Computed values

crystal; symmetry; system; functional; density of states N(E) averaged over approximately E_F ± 0.4 eV [states/eV per atom]
Zr2PbC; P63/mmc; -; BEEF-vdW; 0.437
MoAl4; Cm; Ni_Al defect (site 2 of 7), 1 in 24; GAM; 0.485
ordered W0.75Mo0.25Ru3; Pmm2; W_Ru^{×} defect (site 2 of 8), 32-atom cell; r²SCAN+SOC; 0.907
Ta3Ru; Fm-3m; Ag_Ru defect, 1 in 8; DFT-r2SCAN; 0.639
Ba2NiAuAs2; P-6m2; -; DFT-PBEsol; 0.540
Sc4Rh2CoZn; R-3m; La_Sc defect (next to 1 Co, 4 Rh, 6 Sc and 3 Zn), 1 in 16; HISS; 0.377
ScTeS; Cmcm; Te_Sc^{×} defect, 36-atom cell; optPBE-vdW; 0.259
cubic TiAl3; -; Au_Al defect, 1 in 24; optB88-vdW; 0.508